Simulation summary

Calculations on C3Ge3Si8Sn2 (space group No. 6) (pressurized to 1.5 GPa) with SCAN+rVV10 yield a density of states within about 0.4 eV of the Fermi energy of 0.103 states/eV per atom.
With PBEsol+D3(BJ), we obtain for C4H8N2S2 (space group No. 15) (pressurized to 4 GPa) a harmonic mean of the directional hole effective masses of 2.030 m0.
Calculations on N4Nb7Ta (space group No. 156) with PBEsol yield an average volume per atom of 13.4 Å3/atom.
Calculations on BiFeO6SnSr (space group No. 146) with PET-OMat-S (machine-learned potential) (remark: not the ground state) yield an average volume per atom of 13.4 Å3/atom.
With r2SCAN, we obtain for AuBaP (space group No. 187) (+0.5% [0001] uniaxial strain) an average transverse strain of -0.102 %.
With PBEsol, we obtain for Fe2MnPd (space group No. 225) (pressurized to 20 GPa) (remark: doubtful) a density of states within about 0.2 eV of the Fermi energy of 1.834 states/eV per atom and a near-EF spin polarization of -17.67 %.
With MACE-MPA-0 (machine-learned potential), we obtain for Fe2V2W (space group No. 166) a C44 of 76.63 GPa, a VRH Poisson's ratio of 0.324, a longitudinal sound speed in the polycrystalline material of 5.438 km s⁻¹, an isotropic aggregate VS of 2.774 km s⁻¹ and a Debye temperature (elastic) of 393.3 K.
With r2SCAN, we obtain for Ir2SSeSn2 (space group No. 7) (+2.4% isotropic strain within the (010) plane) an average volume per atom of 20.3 Å3/atom.
With HSE06, we obtain for AgAuK2Te2 (space group No. 12) a ΔHf of -0.72 eV atom⁻¹.
With HSE06, we obtain for Ag3As2Na3 (space group No. 166) a calculated electronic band gap of 0.85 eV.
With HSE06, we obtain for Eu3SeSnTe3 (space group No. 160) a largest local spin magnetic moment μ_spin of 6.968 Bohr magnetons.
With MS-PBEl, we obtain for GeHfO3 (space group No. 221) (pressurized to 9 GPa) a CBM effective mass of 0.27 m0.
With HSE06, we obtain for Ta4Ti5V (space group No. 123) (at the lattice parameters of Ta4VMn5) a density of states within about 0.2 eV of the Fermi energy of 1.186 states/eV per atom.
With mBEEF, we obtain for Pd2Se3 (space group R-3m) (at 1 GPa) a calculated electronic band gap of 0.00 eV.
Calculations on GaPt2Sc (space group No. 63) with HSE06 yield a calculated electronic band gap of 0.00 eV.
Calculations on In3O6V (space group No. 146) (opposite spins on successive (0001) layers) with PBEsol yield an average volume per atom of 12.0 Å3/atom.
Calculations on HfMgTe4Tl2 (space group No. 132) with HSE06 (remark: doubtful: it includes the strain energy of another functional's geometry) yield a ΔHf of -0.59 eV atom⁻¹.
Calculations on AsNiZr (space group No. 63) with PBEsol+DMFT yield a max. long-lived d moment (PM state) of 0.063 Bohr magnetons, a maximum equal-time d-shell moment of 1.043 Bohr magnetons and a quasi-particle mass in units of the bare band mass of 1.111.
Calculations on MnN3Sr3 (space group No. 176) (-0.5% isotropic strain within the (0001) plane) with PBEsol yield a calculated electronic band gap of 0.00 eV.
With PBEsol, we obtain for Al7AsP2Sb4 (space group No. 160) a ΔHf of -0.22 eV atom⁻¹.
With rVV10, we obtain for BiSbSc2Se6 (space group No. 8) (+4.5% [001]/[010] shear strain) a harmonic mean of the directional hole effective masses of 0.508 m0, a strain energy Es of 4.849 meV atom⁻¹ and a shearing stress (τ) of 1.283 GPa.
Calculations on Ag3La4Pd (space group No. 25) (-0.75% isotropic strain within the (001) plane) with PBEsol yield an average volume per atom of 26.5 Å3/atom.
With PBEsol, we obtain for MgCd5S4Te2 (space group P3m1) an incompressibility of 52 GPa.
Calculations on CeCoGeH (space group No. 129) (-0.8% isotropic strain within the (110) plane) with r2SCAN (remark: doubtful: the average over energy may be far from the value at the Fermi level itself, and can even change the other way) yield a density of states within about 0.2 eV of the Fermi energy of 0.921 states/eV per atom.
Calculations on C4H10 (space group P21/c) (at 1 GPa) with PBEsol yield a CBM effective mass of 1.88 m0.
With BEEF-vdW, we obtain for Ni5Ti3 (space group No. 65) a calculated electronic band gap of 0.00 eV.
Calculations on N2ScY (space group No. 12) with LDA yield a total energy with respect to the C2-ordered phase of -0.217 meV atom⁻¹.
Calculations on Co2InNi (space group No. 123) with MACE-MPA-0 (machine-learned potential) (remark: doubtful: it relaxed to a cell whose proportions differ from the given one's by over 8%) yield an incompressibility of 155 GPa.
Experiment gives AsRhS (pyrite-type derivative) a density of 7.22 g/cm³ (298 K, X-ray density). With r2SCAN, we obtain for AsRhS (space group No. 31) a density ρ of 6.906 g/cm3, a mean nearest-neighbour (NN) spacing of 2.338 angstrom, an a of 3.661 angstrom, a cell length b of 4.741 angstrom, a lattice constant c of 5.815 angstrom and an average Rh-site bond length (6 nearest neighbors) of 2.422 angstrom.
Calculations on Nb3Sb2 (space group R-3m) with r2SCAN yield a ΔHf of -0.28 eV atom⁻¹.
Calculations on Ca2F8Ge (space group No. 12) with PBEsol yield a CBM effective mass of 0.76 m0.
With r2SCAN, we obtain for AgGa2PSe2 (space group No. 119) a calculated electronic band gap of 0.73 eV.